We ran r²SCAN on a Ga atom (with a share of the trapped electrons; neighbours O at 1.87, 1.89 and 1.94 Å; nearest metal Ga at 2.42 Å; 3.14 Å from the defect) at interstitial H (charge -1; as a hydroxyl; nearest metals Ga at 2.4 Å, Zn at 2.6 Å, In at 2.6 Å, Ga at 3.0 Å and Ga at 3.1 Å) in amorphous InGaZnO4 of low density (4.75 g/cm³) (remark: not checked against measurements; a learned potential made the glass; metals trap two of the electrons, and in HSE06 such forms are almost never as stable as charge +1; includes a lasting rearrangement of the glass; without the cell's charged background, about 0.2 eV higher per unit of positive charge; with the core hole its sign may differ) and found that its initial-state Ga 1s core-level shift (CLS) from the mean Ga binding energy in the defect-free film is -0.05 eV and its Ga 1s binding energy shift in the initial-state approximation, relative to the same atom without the defect is 0.27 eV.